DFT results

## MgNb2Rh3(110) surface (space group P4/mmm), film thickness 8.3 Å
HSE06 results
electron work function: 4.41 eV

## ScZrRuCo(110) surface (space group P4mm), film thickness 4.5 Å
PBEsol results
electron work function: 3.88 eV

## Ti3Ru (space group Cmcm), (010) surface, 8.8 Å film
HSE12s results
electron work function: 4.24 eV

## Mg2FeGa3(010) surface (space group Cmcm), film thickness 8.5 Å
r²SCAN results
electron work function: 3.82 eV

## Bi2Pd(110) surface (space group Fm-3m), film thickness 9.5 Å
LDA results
electron work function: 4.26 eV

## GaGe2Bi, (110)-oriented film, thickness t ≈ 8 Å
PBEsol results
electron work function: 4.28 eV

## Ca4Pd2Au(0001) surface (space group R-3m), film thickness 8.1 Å
WC results
electron work function: 2.57 eV

## MnP-type nickel monosilicide(001) surface (space group Pnma), film thickness 13.8 Å
PBEsol results
electron work function: 4.46 eV
measured: NiSi (Pnma): work function 4.82 eV

## Ta5Sb4(001) surface (space group I4/m), film thickness 3.5 Å
r²SCAN results
electron work function: 4.25 eV

## Sc3SnO(100) surface (space group P4/mbm), film thickness 12.3 Å
r²SCAN results
electron work function: 2.67 eV

## TiMoSn(110) surface (space group I4/mmm), film thickness 8.9 Å
PBEsol results
electron work function: 4.47 eV

## Ag3Cu2Al3(11-20) surface (space group P3m1), film thickness 7.1 Å
r²SCAN results
electron work function: 4.30 eV

## La3GeS2 (space group P-3m1), (11-20) surface, 8.5 Å film
PBEsol results
electron work function: 2.99 eV

## Ca2Zn3Ge(110) surface (space group Pmc2_1), film thickness 7.6 Å
HISS results
electron work function: 4.27 eV

## Ti2NbIn(001) surface (space group Cmcm), film thickness 7.1 Å
HSE06 results
electron work function: 4.30 eV

## AuAsTe(010) surface (space group Cm), film thickness 6.0 Å
PBEsol results
electron work function: 4.80 eV

## Sc2GaSn3(001) surface (space group I4_1/amd), film thickness 15.1 Å
r²SCAN results
electron work function: 4.10 eV

## Hf2TiN3(100) surface (space group P2_1/m), film thickness 16.2 Å
r2SCAN+SOC results
electron work function: 3.95 eV

## MgGa5 (space group C2/m), (010) surface, 8.0 Å film
PBEsol results
electron work function: 4.24 eV

## W2Cr, (101)-oriented film, roughly 12 Å in thickness, a {310} face of the cubic parent, outermost tungsten substituted with molybdenum
PBEsol results
electron work function: 3.67 eV

## Sc2TiB6 (space group P6/mmm), (10-10) surface, 4.6 Å film
r²SCAN results
electron work function: 4.02 eV

## Ca2Pd3 (space group Cmce), (110) surface, 9.4 Å film
r2SCAN+rVV10 results
electron work function: 3.60 eV

## GaAlAsSb (space group Cm), (010) surface, 8.0 Å film
HSE06 results
electron work function: 4.70 eV

## ScHfZnIn(110) surface (space group P4mm), film thickness 6.7 Å
PBEsol results
electron work function: 3.94 eV

## Ba2TaS2Se2(001) surface (space group I4/mmm), film thickness 16.1 Å
HSE06 results
electron work function: 3.16 eV

## LaCoNiAs2, (100)-oriented film, thickness t ≈ 8 Å
r²SCAN results
remark: doubtful
electron work function: 3.98 eV

## MgY4Te5(100) surface (space group I4/m), film thickness 9.6 Å
LDA results
electron work function: 3.19 eV

## ScPdAu4(010) surface (space group C2/m), film thickness 4.3 Å
HSE06 results
electron work function: 4.96 eV

## SrNi2Ga2, (001) film, about 9 Å thick (on the ordered crystal's own axes), with Au for the outermost Ni
PBEsol results
electron work function: 4.26 eV

## SrPdIn (space group P-62m), (10-10) surface, 19.6 Å film
r²SCAN results
electron work function: 2.52 eV

## Nb2RuTe4(110) surface (space group C2/m), film thickness 10.6 Å
r²SCAN results
electron work function: 4.69 eV

## Ni4Zn, (110)-oriented film, roughly 12 Å in thickness, a {210} face of the cubic parent, outermost nickel substituted with cobalt
HSE06 results
remark: doubtful
electron work function: 4.08 eV